Computed values

At the PBEsol level, the band of the antisymmetric deformation of CH3 bonded to Hf (2 modes per cell) at the reacting site after the step O-H* + HfCp2Me2 → O-Hf(C5H5)2Me* + CH4 on (101) surface of α-cristobalite SiO₂ with 4.9 Q³ silanols/nm² (1.6 nm² per periodic cell) (remark: such values missed their lab check in r2SCAN+rVV10; the product may have lower forms) shows an intensity-weighted mean harmonic frequency of 1384 cm-1.